crystal & symmetry & case & method & result \\
\hline
Al$_3$Zr & I4/mmm, tetragonal & randomly distributed Al_Zr substitutional defects, Al3Zr-type structure, defects on 48% of Zr positions, 12.0 per 100 lattice sites overall & DFT (PBEsol) & closest Zr···Zr contact 3.87 angstrom; smallest separation between any zirconium atom and its nearest aluminum neighbour 2.75 angstrom; closest Al···Al contact 2.74 angstrom \\
ZrN & Fm-3m, cubic & random vacancies on the Zr sublattice, c = 2.9/100 per lattice site, or 6% relative to Zr sites only & DFT (PBEsol) & closest Zr···Zr contact 3.05 angstrom; smallest separation between any zirconium atom and its nearest nitrogen neighbour 2.13 angstrom; closest N···N contact 3.01 angstrom \\
ZrSi$_2$ & Cmcm, orthorhombic & random vacancies on the Si sublattice, c = 2.9/100 per lattice site, or 4% relative to Si sites only & DFT (PBEsol) & closest Zr···Zr contact 3.46 angstrom; smallest separation between any zirconium atom and its nearest silicon neighbour 2.65 angstrom; closest Si···Si contact 2.36 angstrom \\